Calculated properties

At the PBEsol+DMFT level, Co4Ti3Al in Im-3m (on the lattice of Co4Ti3Fe) shows a largest lasting magnetic moment of any d shell in the paramagnetic regime of 0.391 μ_B, a largest equal-time local magnetic moment of any d shell of 1.608 μ_B and a ratio of the quasiparticle effective mass to the band mass of 1.612.

According to PBEsol+DMFT, the V-Ir-Co compound VIrCo in P6$_{3}$/mmc, no. 194 has a largest lasting magnetic moment of any d shell in the paramagnetic regime of 0.161 μ_B, a largest equal-time local magnetic moment of any d shell of 1.836 μ_B and a ratio of the quasiparticle effective mass to the band mass of 1.274.

According to PBEsol+DMFT, V$_{4}$Co$_{4}$SiGe$_{3}$ in P-43m, no. 215 has a largest lasting magnetic moment of any d shell in the paramagnetic regime of 0.070 μ_B and a largest equal-time local magnetic moment of any d shell of 1.852 μ_B.

According to PBEsol+DMFT, HfFe5 in F-43m (at 2.5 GPa) has a largest lasting magnetic moment of any d shell in the paramagnetic regime of 2.477 μ_B and a largest equal-time local magnetic moment of any d shell of 2.739 μ_B.

At the PBEsol+DMFT level, the zirconium vanadium carbide ZrV$_{2}$C$_{2}$ in R-3m, no. 166 shows a largest lasting magnetic moment of any d shell in the paramagnetic regime of 0.106 μ_B, a largest equal-time local magnetic moment of any d shell of 1.752 μ_B and a ratio of the quasiparticle effective mass to the band mass of 1.188.

At the PBEsol+DMFT level, the W-Ru compound WRu in Cmmm, no. 65 shows a largest lasting magnetic moment of any d shell in the paramagnetic regime of 0.016 μ_B, a largest equal-time local magnetic moment of any d shell of 1.510 μ_B and a ratio of the quasiparticle effective mass to the band mass of 1.056.

According to PBEsol+DMFT, the vanadium iron fluoride VFeF$_{6}$ in R-3, no. 148 (biaxially strained by +2% in the (0001) plane, cell otherwise fixed) has a largest lasting magnetic moment of any d shell in the paramagnetic regime of 4.862 μ_B and a largest equal-time local magnetic moment of any d shell of 4.876 μ_B.

At the PBEsol+DMFT level, the lanthanum palladium oxide La$_{4}$Pd$_{3}$O$_{8}$ in I4/mmm, no. 139 (ε$_{biax}$ = +1.6% in the (001) plane) shows a largest lasting magnetic moment of any d shell in the paramagnetic regime of 0.245 μ_B, a largest equal-time local magnetic moment of any d shell of 0.944 μ_B and a ratio of the quasiparticle effective mass to the band mass of 1.880.